Task: estimate the PET-OMat-S (machine-learned potential) result for Sc$_{2}$Cu$_{2}$Al (space group Immm) (remark: without LO-TO splitting).
Answer: highest-frequency Γ mode without LO–TO splitting 321 cm⁻¹

Q: What does optB88-vdW give for TaNb2W3Al2 (space group C2)?
A: The cell volume per atom is 16.6 Å³ per atom.